ScSe2 [P-1], sheet, 3 layers by rVV10 -> E_vac − E_VBM 6.07 eV
tetragonal VW [P4/nmm, No. 129], (100)-oriented surface, 9.2 Å thick film by r²SCAN+SOC -> work function φ 4.05 eV
tetragonal In2LaSc2YZn2 [P-4m2, No. 115] by r²SCAN+SOC -> density of electronic states g(E) within roughly 0.4 eV on either side of the Fermi level 0.721 states/eV per atom
tetragonal AlIr2W [P4/mmm, No. 123], (110)-oriented surface, 6.0 Å thick film by PET-MAD-S 1.6 (machine-learned potential) -> γ_surf 3.07 J m-2